DFT results

According to MS-B86bl, MgZnO2 in Pmmn (remark: doubtful: it includes the strain energy of another functional's geometry) has a formation energy from the elements of -1.89 eV per atom.
According to DFT-PBEsol, SrGa2SiN4 in I-42m has an εs of 13.2.
According to DFT (LDA), Sr2SnF8 in C2/m has a mean atomic volume of 14.8 Å³ per atom.
According to PET-OMAD-S (machine-learned potential), In4P2AsSb in I-42m has an elastic constant C44 of 33.24 GPa, a Hill-averaged Poisson ratio of 0.294, a Vickers hardness predicted by an empirical model of 3.871 GPa, a longitudinal sound velocity vl (polycrystalline) of 4.077 km/s, a transverse elastic wave velocity in the polycrystal of 2.203 km/s and an elastic Debye temperature θD of 240.4 K.
At the PBEsol+D3(BJ) level, CsZn4P3 in P4/mmm (+1.2% uniaxial deformation along [001]) shows an energy relative to the unstrained structure of 0.491 meV/atom and a uniaxial stress σ (positive in tension) of 0.624 GPa.
At the PBEsol+SOC level, Pd2PtAu in P4/mmm (at the lattice parameters of Pd2CoAu) shows a density of states N(E) averaged over approximately EF ± 0.2 eV of 1.248 states/eV per atom.
At the MACE-MPA-0 (machine-learned potential) level, In2Ga2BSb5 in I-4m2 shows an elastic constant C44 of 27.41 GPa, a Hill-averaged Poisson ratio of 0.319, a Vickers hardness predicted by an empirical model of 3.076 GPa, a longitudinal sound velocity vl (polycrystalline) of 3.717 km/s, a transverse elastic wave velocity in the polycrystal of 1.918 km/s and an elastic Debye temperature θD of 206.6 K.
At the DFT-PBEsol level, BiCuO2 in P6_3/mmc shows an elastic constant C33 of 199.9 GPa, an elastic constant C44 of 7.56 GPa, a Hill-averaged Poisson ratio of 0.418, a longitudinal sound velocity vl (polycrystalline) of 4.217 km/s, a transverse elastic wave velocity in the polycrystal of 1.583 km/s and an elastic Debye temperature θD of 207.7 K.
At the DFT-PBEsol level, CsK2BiO4 in I-42m (under 5 GPa pressure) shows an εs of 9.2.
At the DFT-HSE06 level, TiNbTaN3 in Cm shows a theoretical Eg of 0.00 eV.
According to DFT-r2SCAN, In2GaAlSb4 in P3m1 has a formation energy from the elements of -0.22 eV per atom.
According to DFT-r2SCAN, CaMg2S3 in P-3m1 has a hole effective mass (harmonic mean over directions) of 0.553 m0.